Formula  Space group  Functional  Remark  Result
orthorhombic TiGa₂O₄Se  Ibam  r2SCAN+U+rVV10  the magnetic order is undecided  largest atomic moment 0.36 μB; magnetisation 0.05 T; size of the spin polarisation at Fermi level 23 %; lead of parallel spins over the best other order 0.0 meV per magnetic atom
orthorhombic Ga₂GeO₅  Pnnm  r2SCAN+U  -  energy of formation -2.06 eV per atom